First-principles data

[DFT (PBEsol)] TlO3Cl (R3m): volume = 16.8 Å³ per atom
[vdW-DF3-opt1] Pb5Se4Te (C2/m), uniaxial strain ε = +1.5% along [001]: calculated band gap = 0.34 eV